Calculated properties

We ran r2SCAN on an In atom (with a share of the trapped electrons; neighbours O at 2.11, 2.11, 2.21, 2.45 and 2.50 Å; nearest metal Ga at 3.05 Å; 3.49 Å from the defect) at interstitial H (charge -1; as a hydroxyl; nearest metals Ga at 2.5 Å, In at 2.7 Å, In at 2.9 Å, In at 2.9 Å and In at 3.0 Å) in amorphous In-Ga-Zn oxide (In:Ga:Zn = 3:2:1) (remark: such values missed their lab check, which had only other elements; a learned potential made the glass; it may ionize in a larger cell; metals trap two of the electrons, and in HSE06 such forms are almost never as stable as charge +1; includes a lasting rearrangement of the glass) and found that its quadrupole coupling constant C_Q of ¹¹⁵In is -217 MHz and its η_Q is 0.46.
When the removal of one surface atom as WOF4(g) on O-precovered W(110) (θ_O = 0.5 ML, 2×1, threefold hollows) after F adsorption to a coverage of 14.2 nm⁻² (1.13 nm² surface cell) is calculated with RPBE//r2SCAN+rVV10 (remark: not checked against measurements; a rebuilt layer, which a real surface needn't reach; an upper bound), the minimum removal energy over the sites sampled, any ligands coming from the surface is 0.32 eV.
We ran DD-RSH-CAM on an Al interstitial in N2OSi2 (space group #36) (remark: a lower state may be missing; the host's gap may be too wide; this method missed its lab check) and found that its transition level ε(-2/-3) measured down from the CBM is 1.41 eV.
We ran r2SCAN on HSE06 geometries on the Ti-O pair (Ti_Hf–O_i) in monoclinic HfO2 (charge +1, spin 1/2, about C1 symmetry, nucleus: O with 2 Hf at 2.05 to 2.07 Å and 1 Ti at 2.08 Å, 3.19 Å from the atom with the most spin) (remark: in a test radical the isotropic part was over 25% off the all-electron value) and found that its isotropic ¹⁷O hyperfine constant A_iso is -4.78 MHz and its anisotropic ¹⁷O hyperfine coupling constant b (A∥ = a + 2b) is -2.95 MHz.
We ran r2SCAN+rVV10 on rescaled r2SCAN geometries on vacancy-trapped helium in Ta (space group #229) (He in 14-fold Ta coordination) (remark: not checked against measurements) and found that its binding energy E_b between the vacancy and the He interstitial (zero-point vibrations omitted, positive if binding is favourable) is 1.50 eV and its He–vacancy binding energy (relative to interstitial He, positive for attraction, with r2SCAN ZPE correction) is 1.54 eV.
We ran PBEsol on HSE06 geometries on substitutional Mn on the Ti site in anatase O2Ti (charge state +1, S = 2, approximately Cs symmetry) (remark: a lower, rearranged state exists; a state with opposed spins is lower; the ground state is unsure; not a gapped ground state in this method) and found that its net spin magnetization summed over all Mn sites is 2.59 electrons, its net spin magnetization summed over all O sites is 1.34 electrons and its net spin magnetization summed over all Ti sites is 0.07 electrons.
When an extra Rh atom in amorphous SiOₓ with x = 1.75 (q = +1, E_F = E_g/2 above the VBM, average of the lowest-energy sites of all cells) is calculated with r2SCAN+rVV10 on r2SCAN geometries (remark: not checked against measurements; the glass is a bond-switching model), the E_sol vs. bulk Rh is 2.64 eV and the solution energy relative to an isolated Rh atom is -3.15 eV.
We ran LAK on r2SCAN geometries on a Zn atom (bonded to 4 O at 1.94 to 2.12 Å) in a-In–Ga–Zn–O with cation ratio In:Ga:Zn = 1:1:4 (quenched structure 5, no defects) (remark: such values missed their lab check; a learned potential made the glass; the sign means little, as η is near 1) and found that its electric quadrupole interaction constant C_Q(⁶⁷Zn) is -12.4 MHz.
We ran r2SCAN on an O atom (bonded to 3 In; 3.19 Å from the defect) at an O vacancy with one H 4.0 Å away (charge -1; as H on metal; the missing O was bonded to 2 In and 1 Ga; the metals nearest to the vacant site are Zn at 1.7 Å, In at 2.0 Å, In at 2.5 Å, Zn at 3.0 Å and Ga at 3.5 Å) in non-crystalline InGaZnO4 formed by cooling at 270 kelvin per picosecond (remark: such values missed their lab check; a learned potential made the glass; it may ionize in a larger cell; metals trap two of the electrons, and in HSE06 such forms are almost never as stable as charge +1) and found that its electric quadrupole coupling constant C_Q of the O-17 nucleus is 3.74 MHz and its η_Q is 0.17.
When S in place of one Ru atom 2.1 Å below the Al/Ru-terminated RuAl(110) surface is calculated with RPBE on rescaled rev-vdW-DF2 geometries (remark: the same calculation in rev-vdW-DF2 missed its lab check on pure metals), the incorporation energy of S in place of Ru (vs. gaseous H2S less H2 for S, crystalline Ru for the removed atom) is 1.39 eV and the energy of segregation from the corresponding site 4.2 Å deep to this site (negative if favorable) is -0.47 eV.
We ran r2SCAN+rVV10 on the added Hf atom (originally bonded to 6 F) carrying 3 HCOO (the surface has 3 F fewer) on HfF4(100) with one added HfF4 unit (1.52 nm² surface cell) and found that its atoms-in-molecules (AIM) Bader charge of Hf is 2.87 e, its sum of the Bader charges of the ligands is -1.97 e, its outward atomic displacement of Hf is 0.24 Å, its d_min(Hf–surface) is 2.04 Å and its number of bonds still linking the Hf atom to the surface is 3.
We ran r2SCAN+rVV10 on the polar Pca2₁ phase of ZrO2 with 12.5 cat.% Eu and compensating vacancies on 3.12% of O sites (0 GPa, Zr28Eu4O62 quasirandom supercell, single configuration) (remark: a more distorted form of the stress-free polar phase is lower) and found that its Q_Bader(Eu), mean is 2.22 e, its Q_Bader(Zr), mean is 2.68 e and its Q_Bader(O), mean is -1.35 e.
We ran RPBE on diffusion of the pair of substitutional C and a vacancy on Si sites in bulk MnP-type NiSi (remark: not checked against measurements) and found that its E_m is 0.76 eV.
We ran CCSD(T)//ωB97X-D3(BJ) on the gas-phase dissociative ionization e⁻ + Mg(OH)(OtBu) → Mg(OH) + OtBu⁺ (rearranged) + 2 e⁻ (remark: not checked against measurements) and found that its 0 K thermochemical limit for the reaction is 10.21 eV.
We ran harmonic transition-state theory on optB88-vdW//rev-vdW-DF2 on SiCl3N(C(CH3)(NCH3))(CH3)* → Me-amd* + SiCl3* on the Co/Si-terminated CoSi2(110) surface (Me-amd: N,N'-dimethylacetamidinate) (remark: the same calculation in rev-vdW-DF2 missed its lab check on barriers; a lower, chelated state may have been missed; the saddle is mainly another motion than the bond's breaking) and found that its lg(k_fwd/s⁻¹) at 200 °C is 3.8, its lg(k_fwd/s⁻¹) at 300 °C is 5.0 and its lg(k_fwd/s⁻¹) at 400 °C is 5.9.
When a surface O atom (bonded to H and Si, and to Al of the adsorbate; 0.2 Å above the adsorbate-free surface's top heavy atom) beside intact adsorbed Al(tBu)3 on α-cristobalite SiO2(101) with 4.9 single silanols per nm² (coverage 0.61 per nm²) is calculated with r2SCAN on r2SCAN+rVV10 geometries, the Bader charge on O in the ground state is -1.54 e and the Bader atomic charge q(O) in the core-hole final state, hole charge counted is -0.94 e.
When the Al-P pair (Al_Ge–P_Ge) in α-quartz GeO2 (space group #152) (most favourable atomic arrangement for each defect charge) is calculated with HSE06 (remark: not checked against measurements), the ΔE_f (q = 0) at a hydrostatic volume change ΔV/V_0 = -1.5% is -18 meV, the ΔE_f (q = 0) at a hydrostatic volume change ΔV/V_0 = +1.5% is 16 meV, the change in defect formation energy at -2% biaxial strain in the (001) plane for charge state 0 is -14 meV, the change in defect formation energy at +2% biaxial strain in the (001) plane for charge state 0 is 10 meV, the change in defect formation energy at -1% strain under uniaxial stress along [100] for charge state 0, most favorable orientation is -18 meV and the change in defect formation energy at +1% strain under uniaxial stress along [100] for charge state 0, most favorable orientation is -15 meV.
We ran LAK on r2SCAN geometries on an O atom (bonded to 3 Ga; 3.30 Å from the defect) at an O vacancy (charge 0; the missing O was bonded to 3 Ga; nearest metals Ga at 1.4 Å, Ga at 1.7 Å, Ga at 2.5 Å, Ga at 3.3 Å and Ga at 3.4 Å) in amorphous Ga2O3 (remark: such values missed their lab check; a learned potential made the glass) and found that its electric quadrupole coupling constant C_Q of the O-17 nucleus is 6.48 MHz.
We ran ωB97X-D3(BJ) on the reactant complex of the gas-phase reaction MoCp2 + Si(OH)(NH2)3 → MoH(OSi(NH2)3)Cp2 (triplet; second reactant: a molecular model of a silanol on nitride; surface modeled: silicon nitride) and found that its H-O bond length (bond that breaks during the reaction) is 0.97 Å, its Mayer bond order of the H–O bond broken in the reaction is 0.89, its molybdenum–hydrogen distance for the bond that the reaction forms is 2.75 Å, its Mayer bond order for the molybdenum–hydrogen bond established in the course of the reaction is 0.05, its molybdenum–oxygen distance for the bond that the reaction forms is 3.72 Å and its Mayer bond order for the molybdenum–oxygen bond established in the course of the reaction is 0.00.
When gaseous NbCl5(NMe3)⁺ (doublet, in loosely held pieces, cation of: pentachloro(trimethylamine)niobium) is calculated with ωB97X-D3(BJ), the ZPE is 3.464 eV.
We ran LAK on r2SCAN geometries on an O atom (bonded to 2 In and 1 Ga; 2.90 Å from the defect) at an O vacancy holding one H (charge +1; as H on metal; the missing O was bonded to 1 In and 2 Ga; nearest metals Ga at 1.9 Å, In at 2.3 Å, Ga at 2.8 Å, In at 3.5 Å and In at 3.6 Å) in amorphous InGaO_x (In/Ga = 1/1) (remark: such values missed their lab check; a learned potential made the glass) and found that its electric quadrupole coupling constant C_Q of the O-17 nucleus is 2.97 MHz.
When gaseous GeMe3(dmae) (name: (2-dimethylaminoethoxy)trimethylgermane) is calculated with binary-encounter-Bethe (BEB) theory on G0W0 levels//ωB97X-D3(BJ) (remark: not checked against measurements), the total electron-impact ionization cross section at 70 eV is 29.4 Å², the total electron-impact ionization cross section at 100 eV is 28.5 Å², the total electron-impact ionization cross section at 200 eV is 22.5 Å², the total electron-impact ionization cross section at 500 eV is 13.1 Å² and the total electron-impact ionization cross section at 1000 eV is 7.92 Å².
We ran r2SCAN+rVV10 on WCl5 adsorbed on GaN(0001), with NH2 on three in four of the top Ga atoms and NH3 on the rest (coverage 0.95 per nm², intact) (remark: the slab has an unscreened polarization field; a bond of the surface opens) and found that its net QTAIM charge of the adsorbate is -0.48 e, its vacuum level shift ΔE_vac due to adsorption is 2.40 eV and its magnitude of the net Hirshfeld spin moment on the adsorbate is 1.02 μB.
We ran RPBE on diffusion of aluminum along the Σ5 (310)[001] symmetrical tilt grain boundary in body-centered cubic molybdenum (remark: the same calculation in r2SCAN missed its lab check) and found that its energy of the segregated solute minus that at its most stable site in bulk Mo is -0.12 eV.
When the gas-phase dissociation Mg(tBu)2⁺ → Mg(tBu) + tBu⁺ is calculated with ωB97M-V//ωB97X-D3(BJ) (remark: not checked against measurements), the dissociation energy at 0 K is 1.73 eV.
We ran PBEsol on HSE06 geometries on substitutional Co on the Ga site in ZB AsGa (charge -1, spin 3/2, about Td symmetry, nucleus: Ga with 4 As at 2.45 to 2.46 Å, 8.01 Å from the atom with the most spin, mean of 12 alike) and found that its Voronoi spin population of the atom is 0.004 electrons.
We ran RPBE//rev-vdW-DF2 on the bimolecular surface step from Al(CH3CH(CH2)CH3)2* + TiI4* to Al(CH3CH(CH2)CH3)2I* + TiI3* on Al3Ti(110) terminated by Al atoms and found that its activation energy relative to the separately adsorbed reactants is 0.87 eV.
When a Zn atom (bonded to 5 O; 3.33 Å from the defect) at an O vacancy holding one H (charge -1; as H on metal; the missing O was bonded to 1 In, 2 Ga and 1 Zn; nearest metals In at 1.6 Å, Ga at 2.0 Å, Ga at 2.1 Å, Zn at 2.7 Å and Ga at 3.5 Å) in a-In–Ga–Zn–O with cation ratio In:Ga:Zn = 2:3:1 is calculated with r2SCAN (remark: not checked against measurements; a learned potential made the glass; it may ionize in a larger cell; metals trap two of the electrons, and in HSE06 such forms are almost never as stable as charge +1; without the cell's charged background, about 0.2 eV higher per unit of positive charge; with the core hole its sign may differ), the Zn 1s binding energy shift in the initial-state approximation, relative to the Zn mean in the pristine film is -0.52 eV and the initial-state Zn 1s core-level binding energy shift relative to the same atom in the defect-free structure is 0.00 eV.
We ran rev-vdW-DF2//r2SCAN+rVV10 on the reaction O-H* + Zr(NMe2)4 → O-Zr(NMe2)3* + HNMe2 (first ligand exchange) on hydroxylated monoclinic ZrO2(-111) with 2.3 singly coordinated (terminal) OH, 2.3 bridging OH and 2.3 H2O per nm² (1.33 nm² surface cell) (remark: not checked against measurements; other bonds change too) and found that its reactant adsorption energy (negative if bound) is -1.18 eV, its energy of the separated products relative to the separated reactants is -1.57 eV and its energy of reaction from isolated reactants to adsorbed products, before any product desorbs is -1.40 eV.
When an O atom (bonded to 3 In and 1 Zn; 2.72 Å from the defect) at interstitial H (charge -1; as H on metal; nearest metals Zn at 1.9 Å, In at 2.0 Å, Zn at 2.1 Å, Zn at 2.8 Å and In at 3.3 Å) in amorphous InZnO_x (In/Zn = 2/1) is calculated with r2SCAN (remark: not checked against measurements; a learned potential made the glass; usually not the lowest form at this charge; without the cell's charged background, about 0.2 eV higher per unit of positive charge; with the core hole its sign may differ), the O 1s binding energy shift in the initial-state approximation, relative to the O mean in the pristine film is -0.45 eV and the initial-state O 1s core-level binding energy shift relative to the same atom in the defect-free structure is -0.29 eV.
We ran PBEsol on the band of the symmetric N-H stretch of weakly hydrogen-bonded NH2 bonded to Si (5 modes per cell) at the reacting site before the step N-MoF5* + NH3 → N-MoF4(NH2)* + HF (earlier: MoF6 binds at N-H and loses F as HF; one surface proton had also moved) on (0001) surface of β-Si3N4 bearing 6.0 NH2 and 6.0 NH per square nanometer (cell area 1.5 nm²) (remark: not checked against measurements) and found that its IR intensity per cell with the field normal to the surface is 23 km/mol.
When an Ag interstitial in ordered Sc0.125Al0.875N (space group #8) (chemically ordered alloy, growth conditions giving the lowest formation energy, Δμ(Ag) = 0 eV with respect to elemental Ag) is calculated with r2SCAN with HSE06 band edges (remark: a lower state may be missing; an unsure finite-size correction; not checked against measurements), the defect formation energy at the valence band maximum (q = +3) is 2.64 eV.